Simulation summary

Crystal  Case  Method  Remark  Transition level above valence band of In0.5Ga0.5As (0/-1) [eV]  Transition level above valence band of In0.5Ga0.5As (0/-2) [eV]
regular As-As bond with added H and OH near the interface of Al2O3 on As-terminated In0.5Ga0.5As(001)  1.2 Å beneath the top (001) surface of In0.5Ga0.5As, As-terminated, in contact with Al2O3, interface 1  r2SCAN meta-GGA  one site in one model; one charge is only metastable; a lower structure may be missing; includes a wider rearrangement of the stack; the same calculation in HSE06 missed its lab check  1.83  0.99